Task: estimate the harmonic transition-state theory on rev-vdW-DF2 result for the reaction SiHC(CH3)(NCH3)2* → Me-amd* + SiH* on Co(0001) (Me-amd: N,N'-dimethylacetamidinate) (remark: this method missed its lab check on barriers; the saddle has no imaginary mode on a rigid slab).
Answer: log10(k_1/s⁻¹), forward step, T = 200 °C 12.3, log10(k_1/s⁻¹), forward step, T = 300 °C 12.4, log10(k_1/s⁻¹), forward step, T = 400 °C 12.5 and log10 of the site-normalized backward rate constant in s⁻¹ at unit coverages, 300 °C -2.6

Q: What does harmonic transition-state theory on RPBE//rev-vdW-DF2 give for the reaction CHC(O)CCHO* → CHCC(CH)O* + O* on Ir(100) (remark: the barrier may be too low, as DFT didn't follow the whole path)?
A: The log10(k_1/s⁻¹), forward step, T = 200 °C is 2.3, the log10(k_1/s⁻¹), forward step, T = 300 °C is 4.2, the log10(k_1/s⁻¹), forward step, T = 400 °C is 5.6 and the log10 of the site-normalized backward rate constant in s⁻¹ at unit coverages, 300 °C is 4.4.